DFT results

β-Ga2O3 [C2/m], Sr on Ga's site, on the Ga site with 6 O neighbours at a mean 2.00 Å, net spin 1 μB at charge +2 and 2 μB at charge +1 by r2SCAN meta-GGA (remark: the same atoms are lower as another defect; the spin is unsure; may be a broken-symmetry spin state; one charge would lose its carrier to a band) → ΔQ (+2/+1) 2.00 amu^½ Å, maximum displacement of any atom between the q = +2 and q = +1 geometries 0.20 angstrom
quartz (silicon(IV) oxide) [P3221, no. 154], pair made of a S substitutional on O and a Zr substitutional on Si, spin state with total moment 1 μB for defect charge -1 and 0 μB for defect charge -2 by DD-r²SCAN (remark: it has rearranged away from the named sites) → ΔQ (-1/-2) 10.57 amu^½ Å, maximum displacement of any atom between the q = -1 and q = -2 geometries 0.90 angstrom
elemental silicon, pair made of a substitutional Pt dopant and a C interstitial defect, total magnetic moment 0 μB for q = 0 and 1 μB for q = -1, metastable configuration at q = -1 by HISS (remark: the same atoms are lower as another defect; the spin is unsure) → ΔQ (0/-1) 1.06 amu^½ Å, maximum displacement of any atom between the q = 0 and q = -1 geometries 0.06 angstrom
corundum (aluminum(III) oxide), Mo interstitial defect, spin state with total moment 1 μB for defect charge +1 and 0 μB for defect charge 0 by HISS → ΔQ (+1/0) 0.99 amu^½ Å, maximum displacement of any atom between the q = +1 and q = 0 geometries 0.07 angstrom
4H-carborundum, pair made of a S substitutional on C and interstitial C, h configuration on the C sublattice, M(q = 0) = 0 μ_B, M(q = -1) = 1 μ_B by r2SCAN meta-GGA (remark: it has rearranged away from the named sites) → ΔQ (0/-1) 1.09 amu^½ Å, maximum displacement of any atom between the q = 0 and q = -1 geometries 0.13 angstrom
aluminium nitride, Na substitutional on Al, total magnetic moment 2 μB for q = 0 and 1 μB for q = -1, metastable configuration at q = -1 by HSE06 hybrid DFT → ΔQ (0/-1) 1.19 amu^½ Å, maximum displacement of any atom between the q = 0 and q = -1 geometries 0.12 angstrom
monoclinic zirconium(IV) oxide, Pd substitutional on Zr, total magnetic moment 1 μB for q = -1 and 0 μB for q = -2, metastable configuration at q = -1 by HSE06 hybrid DFT → ΔQ (-1/-2) 4.43 amu^½ Å, maximum displacement of any atom between the q = -1 and q = -2 geometries 0.36 angstrom
rutile TiO2 [P42/mnm], Co on Ti's site, net spin 4 μB at charge -1 and 3 μB at charge -2 by r2SCAN meta-GGA (remark: the spin is unsure; a lower electronic state was found; depends on the cell's size) → ΔQ (-1/-2) 1.01 amu^½ Å, maximum displacement of any atom between the q = -1 and q = -2 geometries 0.06 angstrom
monoclinic hafnium(IV) oxide, pair made of a Si substitutional on Hf and a Si substitutional on Hf, total magnetic moment 0 μB for q = -2 and 1 μB for q = -3, metastable configuration at q = -2 by r2SCAN meta-GGA (remark: one charge is never the lowest (negative U); the pair isn't bound at some charges; one charge would lose its carrier to a band) → ΔQ (-2/-3) 5.71 amu^½ Å, maximum displacement of any atom between the q = -2 and q = -3 geometries 0.60 angstrom
hafnium zirconate [Pc, no. 7], pair made of a W substitutional on Hf and a H interstitial defect, total magnetic moment 1 μB for q = 0 and 2 μB for q = -1, metastable configuration at q = -1 by HISS → ΔQ (0/-1) 4.61 amu^½ Å, maximum displacement of any atom between the q = 0 and q = -1 geometries 0.60 angstrom
gallium monoarsenide, pair made of the Ga vacancy and a H interstitial defect, spin state with total moment 2 μB for defect charge 0 and 1 μB for defect charge -1 by HISS (remark: the spin is unsure) → ΔQ (0/-1) 4.14 amu^½ Å, maximum displacement of any atom between the q = 0 and q = -1 geometries 0.35 angstrom
bixbyite In2O3 [Ia-3], N on O's site next to interstitial H, net spin 0 μB at charge +2 and 1 μB at charge +1, in a metastable form at charge +2 by HISS (remark: one charge is never the lowest (negative U)) → ΔQ (+2/+1) 5.80 amu^½ Å, maximum displacement of any atom between the q = +2 and q = +1 geometries 0.89 angstrom